Computed values

| Formula | Symmetry | System | Method | Remark | Result |
|---|---|---|---|---|---|
| L21 Co$_{2}$FeGe | - | - | DFT-r2SCAN | - | C$_{12}$ 166.7 GPa; C$_{44}$ 136.6 GPa; maximum site-projected spin moment 3.143 μ_B; VRH Poisson's ratio 0.291; polycrystalline P-wave velocity 6.274 km s⁻¹; transverse acoustic velocity v$_{T}$ in polycrystalline form 3.404 km s⁻¹ |
| GdAu$_{2}$Mg | Fm-3m | with the lattice vectors of GdAu$_{2}$Li | DFT-PBEsol | - | C$_{12}$ 90.66 GPa; C$_{44}$ 17.97 GPa; maximum site-projected spin moment 6.997 μ_B; VRH Poisson's ratio 0.413; polycrystalline P-wave velocity 3.290 km s⁻¹; transverse acoustic velocity v$_{T}$ in polycrystalline form 1.263 km s⁻¹ |
| MnAg3 | Pm-3m | - | DFT-r2SCAN | not the ground state | C$_{12}$ 90.21 GPa; C$_{44}$ 54.91 GPa; maximum site-projected spin moment 4.347 μ_B; VRH Poisson's ratio 0.352; polycrystalline P-wave velocity 3.963 km s⁻¹; transverse acoustic velocity v$_{T}$ in polycrystalline form 1.893 km s⁻¹ |
| FeCo$_{2}$Ni | P4/mmm | with the lattice vectors of WCo$_{2}$Ni | DFT-PBEsol | - | C$_{12}$ 107.8 GPa; C$_{13}$ 147.6 GPa; C$_{33}$ 209.1 GPa; C$_{44}$ 140.1 GPa; maximum site-projected spin moment 2.672 μ_B; VRH Poisson's ratio 0.292 |